Simulation summary

* Cd0.125Mg0.875S/Ge interface (substrate: Ge(110)): HSE06 + spin-orbit coupling hole barrier from the first layer into the second -2.986 eV, computed first layer's gap 4.055 eV, computed second layer's gap 0.716 eV
* AgTaO3/BiGaO3 interface (substrate: SrTiO3(001)): a dielectric-dependent hybrid + spin-orbit coupling hole barrier from the first layer into the second -0.209 eV, computed first layer's gap 3.285 eV, computed second layer's gap 3.188 eV
* KTa0.5Nb0.5O3/CaHfO3 interface (substrate: LaGa0.25Sc0.75O3(001)): a dielectric-dependent hybrid + spin-orbit coupling hole barrier from the first layer into the second 0.403 eV, computed first layer's gap 3.253 eV, computed second layer's gap 6.667 eV
* Ba0.5Sr0.5Hf0.5Ti0.5O3/BaSnO3 interface (substrate: BaSnO3(001)): a dielectric-dependent hybrid + spin-orbit coupling hole barrier from the first layer into the second 0.527 eV, computed first layer's gap 4.182 eV, computed second layer's gap 3.031 eV
* Ba0.5Sr0.5Zr0.25Ge0.75O3/NaTaO3 on Ba0.5Sr0.5Zr0.25Ge0.75O3(001): a dielectric-dependent hybrid + spin-orbit coupling hole barrier from the first layer into the second 0.315 eV, computed first layer's gap 4.265 eV, computed second layer's gap 4.309 eV
* β-Al0.75Ga1.25O3/β-Ga2O3 interface (substrate: β-AlGaO3(010)): a dielectric-dependent hybrid + spin-orbit coupling (remark: this method failed a lab check: barrier for holes) hole barrier from the first layer into the second 0.010 eV
* In0.3125Ga0.6875As0.75P0.25/Ge interface (substrate: GaAs(110)): HSE06 + spin-orbit coupling hole barrier from the first layer into the second -0.534 eV, computed first layer's gap 1.194 eV, computed second layer's gap 0.711 eV
* Al0.375Ga0.625Sb/MgS0.1875Se0.3125Te0.5 interface (substrate: Al0.375Ga0.625Sb(110)): HSE06 + spin-orbit coupling hole barrier from the first layer into the second 1.775 eV, computed first layer's gap 1.048 eV, computed second layer's gap 2.884 eV